{"compound": "LaNb3Mo", "space_group": "#129", "system": "nonmagnetic calculation", "method": "GGA-PBE", "volume [Å3/atom]": 20.7}
{"compound": "Ba2Pt", "space_group": "#194", "method": "GGA-PBE", "volume [Å3/atom]": 34.7}
{"compound": "h-BN strained by (+1, 0)% with C substituting for B at (0,0), (1,0), (1,1) and for N at (0,-1), (0,0), (1,1), O for N at (2,1) and Be for B at (1,-1)", "method": "ΔSCF with r2SCAN (spin-purified singlet)", "ZPL energy [eV]": 2.260}
{"compound": "Hf2Si2TeS", "space_group": "#99", "system": "face: (0 0 1)", "method": "a learned potential, on slabs that it relaxed and DFT didn't", "area-weighted surface energy of the Wulff shape (MLIP-relaxed slabs, no DFT relaxation) [J m-2]": 0.69, "Wulff area fraction of the main facet family from slabs relaxed with a machine-learning potential but not with DFT [%]": 69, "equilibrium morphology flatness from MLFF-optimised slabs without DFT re-optimisation": 4.52, "elongation of the Wulff polyhedron based on surface slabs relaxed by a machine-learned force field instead of DFT": 1, "ECS sphericity from MLFF-relaxed slabs without DFT relaxation": 0.65, "proportion of the equilibrium habit covered by {001} faces, based on MLP-relaxed slabs without DFT re-relaxation [%]": 69}
{"compound": "CaRhSi3(103) surface", "space_group": "#107", "method": "r²SCAN", "surface energy σ [J m-2]": 1.23}
{"compound": "TlPb2BrCl6", "space_group": "#11", "method": "G₀W₀@r2SCAN", "computed G₀W₀ quasiparticle band gap [eV]": 3.36}
{"compound": "10^20 cm⁻³ As-doped ZnTe from growth at 1000 °C and anion share 0.4", "method": "r2SCAN", "log₁₀ of the hole density in cm⁻³": 20.00, "acceptor transition level relative to the VBM [eV]": 0.0447, "base-10 logarithm of the compensating charge per cubic centimeter": 14.86, "supersaturation Δμ [eV]": -0.189}
{"compound": "PaCoSi3H", "space_group": "#107", "method": "r²SCAN", "E_f [eV per atom]": -0.39}
{"compound": "HS–Si(O)–Si–F surface dimer at +0.5% strain", "method": "GGA-PBE", "ΔE(strain + steric) [eV per dimer]": 0.99, "ionisation energy I [eV]": 5.28}
{"compound": "AcRhSi(210) surface", "space_group": "#198", "method": "r²SCAN", "work function [eV]": 3.30}
{"compound": "LiGdO2", "space_group": "#166", "method": "r²SCAN", "maximum local moment m_max [μB]": 6.82, "volume magnetization μ0M [T]": 0.00, "energy of the lowest non-ferromagnetic order relative to the ferromagnetic state [meV per magnetic atom]": -4}
{"compound": "Ac2RuIn", "space_group": "#59", "system": "nonmagnetic calculation", "method": "r2SCAN+rVV10", "crystallographic density Dx [g/cm³]": 9.09, "energy of cohesion [eV per atom]": 4.57, "total density of states (TDOS) at EF [per eV per atom]": 0.818}